{"formula": "TiVO₄", "sg": "I4̄m2", "xc": "DFT-PBEsol", "atomic volume [Å³/atom]": 11.0}